First-principles data

Co$_{2}$NiPt$_{7}$Cu$_{6}$ [P1, #1]; DFT (PBEsol); avg. distance from Pt to its 12 NNs: 2.689 Å
Ti$_{2}$Rh$_{3}$Cu(10-10) surface [P-3m1, #164], 3.7 Å film; HSE06 hybrid DFT; D(E) averaged from about 0.2 eV below to about 0.2 eV above E$_{F}$: 0.653 states/eV per atom
trigonal RbScGeCl6 [#149], neutral Cl vacancy defect, 27-site supercell; mTASK; calculated E$_{gap}$ (HOMO-LUMO): 2.486 eV
PdAuAl$_{4}$ [P4/mmm, #123]; DFT (PBEsol); C33: 152.8 GPa; C44: 45.89 GPa; Poisson's ratio (Hill): 0.358; polycrystalline P-wave velocity: 5.055 km s⁻¹; aggregate shear-wave velocity V$_{S}$: 2.376 km s⁻¹; θ$_{D}$ from elastic constants: 306.4 K
Mg3Rh3Ge [R-3m], In substituting for Mg, 1 in 12; DFT (PBEsol); D(E) averaged from about 0.4 eV below to about 0.4 eV above E$_{F}$: 0.281 states/eV per atom
TaSn$_{2}$(101) surface [I4/mcm, #140], 4.3 Å film; MS-PBEl (remark: doubtful: it includes the strain energy of another functional's geometry); surface energy σ: 1.04 J/m²
Cs$_{5}$H$_{4}$Br [C2/m, #12], neutral H vacancy (V$_{H}$) (site 1 of 2), 30-atom cell; r2SCAN meta-GGA; mean radial shift ⟨Δr⟩ of the defect's first neighbours (negative if inward): 0.161 Å; displacement d$_{max}$ of the most displaced host atom: 0.243 Å
ScRuPtSn(100) surface [I-4m2, #119], 4.3 Å film; r2SCAN meta-GGA; mean nearest-neighbour (NN) spacing: 2.503 Å; extent of the slab's atomic coordinates along the surface normal: 2.616 Å; shortest interatomic distance d$_{min}$: 2.344 Å
HfAg [P4/nmm, #129]; DFT (PBEsol); D(E) averaged from about 0.2 eV below to about 0.2 eV above E$_{F}$: 0.523 states/eV per atom; average Fermi velocity: 4.944 10⁵ m/s
ScGaAlN3 [Cmc21], neutral H interstitial, 24-atom cell, from the pure elements; DFT-LDA (remark: doubtful: it includes the strain energy of another functional's geometry); formation enthalpy: 1.31 eV
Ta2NbP3, (10-10) film, about 10 Å thick ({11-20} on the underlying hexagonal axes); r2SCAN meta-GGA; work function Φ: 4.08 eV
Sc$_{2}$Cu$_{2}$Zn$_{3}$(100) surface [C2/m, #12], 8.3 Å film; HSE12s; calculated band gap: 0.00 eV
LaAg$_{3}$Zn$_{2}$ [P6/mmm, #191]; HSE06 hybrid DFT; D(E) averaged from about 0.4 eV below to about 0.4 eV above E$_{F}$: 0.469 states/eV per atom
TiSn$_{2}$Pt$_{2}$Se$_{10}$ [C2/m, #12], atomically thin sheet, 2 layers; rVV10; D(E) averaged from about 0.2 eV below to about 0.2 eV above E$_{F}$: 0.219 states/eV per atom
PdRh2S4 [I41/amd], neutral S-on-Rh antisite, 28-atom cell, from the pure elements; r2SCAN+rVV10; formation enthalpy: 2.25 eV
NbMoSe$_{3}$Te [Pmn2$_{1}$, #31], atomically thin sheet, 3 layers; r2SCAN+D3(BJ); energy of cleavage: 0.50 J/m²